| compound | method | remark | result |
|---|---|---|---|
| Ir(001) in contact with HfO₂(001) (tetragonal zirconia type) | r²SCAN+rVV10 with HSE06 band edges | - | n-type Schottky barrier height 2.55 eV |
| Fm-3m PtSn2(111) on Cmmm Nb5B6(010) | r²SCAN+rVV10 | - | work of interfacial separation 2.64 J m⁻²; shortest nearest-neighbor distance across the interface 2.61 angstrom; Φ(PtSn₂) − Φ(Nb₅B₆) 0.26 eV |
| hexagonal AuSn(101̄1) on cubic perovskite RbCaF₃(100) | r²SCAN+rVV10 | - | shortest nearest-neighbor distance across the interface 2.35 angstrom; potential step due to the interface dipole 1.31 eV |
| P21 HfZrO4(001) [ferroelectric hafnia (100)] on P2/c ScTaO4(010) | r²SCAN+rVV10 | - | work of interfacial separation 2.58 J m⁻²; shortest nearest-neighbor distance across the interface 2.07 angstrom; potential step due to the interface dipole 0.76 eV |
| L12 ScRh₃(111)/tetragonal La₂Pd₂O₅(110) | r²SCAN+rVV10 with HSE06 band edges | this method failed a lab check: a barrier's change between two metals on one substrate | n-type Schottky barrier height 0.65 eV; p-type Schottky barrier height 2.21 eV |
| monolayer h-BN on VN(100) | r²SCAN+rVV10 | - | ideal work of separation (unrelaxed) 0.400 J m⁻²; equilibrium interlayer distance d_eq 3.294 angstrom; work function Φ of the contact 3.798 eV; vacuum level (VL) shift due to the added sheet -0.329 eV |
| ZrVSi on InAlAs2(110) | r2SCAN | - | interfacial energy σ 0.95 J m⁻² |
| tetragonal TaO₂(100) on rhombohedral RbHoS₂(101̄4) | r²SCAN+rVV10 | this method failed a lab check: work of separation | work of interfacial separation 0.79 J m⁻² |
| Al(111) in contact with spinel-structured MgAl₂O₄(001) | r²SCAN+rVV10 | this method failed a lab check: a work of adhesion's change between two substrates | work of separation (WoS) 0.51 J m⁻²; adhesion energy W_ad (capped at twice the metal's surface energy) 0.51 J m⁻²; Young contact angle θ_Y 121 degrees |
| YSb contact on β-Ga₂O₃(100) | r²SCAN with HSE06 band edges | this method failed its lab check | n-type Schottky barrier height 0.29 eV; p-type Schottky barrier height 3.90 eV |
| a-Zr₀.₉Si₀.₁O₂ in contact with Ga₂AsP | r2SCAN | a learned potential made the glass; this method failed its lab check | dielectric layer mass density 4.915 g/cc; ion-clamped dielectric constant of the insulator 4.237 |
| trigonal Ge₂Sb₂Te₅(0001) on trigonal Se(101̄0) | r²SCAN+rVV10 | - | work of interfacial separation 0.24 J m⁻²; shortest nearest-neighbor distance across the interface 3.44 angstrom; potential step due to the interface dipole -0.08 eV |
| tetragonal AlInAs₂(100) [zincblende (110)] with a NaCl-type KI(110) overlayer | r²SCAN+rVV10 with HSE06 band edges | - | valence band offset E_v(KI) − E_v(AlInAs₂) -2.58 eV; conduction band offset E_c(KI) − E_c(AlInAs₂) 0.73 eV |
| crystalline CuTc on amorphous ZrO2 with 2 O/nm² between them | r2SCAN | a learned potential made the glass; this method failed its lab check | eWF 4.418 eV |
| a-La₀.₇Ti₀.₃O₁.₄₁N₀.₁₆ in contact with GaN | r²SCAN with hybrid band edges | a learned potential made the glass; this method failed a lab check: barrier for electrons | conduction band offset (La₀.₇Ti₀.₃O₁.₄₁N₀.₁₆ minus GaN) 1.522 eV |
| α-Li₂O(111) with an orthorhombic SrBi₂Ta₂O₉(110) overlayer | r²SCAN+rVV10 with HSE06 band edges | - | valence band offset E_v(SrBi₂Ta₂O₉) − E_v(Li₂O) -0.90 eV; conduction band offset E_c(SrBi₂Ta₂O₉) − E_c(Li₂O) -3.83 eV |